DFT results

Task: estimate the GGA-PBE result for the AsGeHgN (11-20) surface in P3m1, No. 156 (5.8 Å thick layer).
Answer: electron affinity (EA) 4.74 eV

Task: estimate the rVV10 result for a sheet of ScSbSeTe2 in R3m (1 layer) (remark: doubtful).
Answer: electron affinity (EA) 4.27 eV

Q: What does rSCAN give for the BiF4Na (11-20) surface in R-3m, No. 166 (4.0 Å thick layer)?
A: The electron affinity (EA) is 2.10 eV.

Task: estimate the GGA-PBE result for a (001) film of ScN (about 11 Å thick, with In for the outermost Sc).
Answer: electron affinity (EA) 3.68 eV

Q: What does GGA-PBEsol give for the (110) surface of Ca3BN3 in P4/mmm (12.5 Å film)?
A: The electron affinity (EA) is 2.06 eV.

Q: What does HSE give for a neutral tellurium vacancy (V(Te)) (next to 1 Bi and 2 Sc) in a sheet of BiScSeTe2 (supercell of 20 atoms) (remark: doubtful)?
A: The electron affinity (EA) is 4.45 eV.

Q: What does HSE give for the AlN3ScY (11-20) surface in P3m1, No. 156 (6.4 Å thick layer)?
A: The electron affinity (EA) is 1.72 eV.

Q: What does HSE06@PBE give for the HfLi2O3 (010) surface in C2/c, No. 15 (8.9 Å thick layer)?
A: The electron affinity (EA) is 1.92 eV.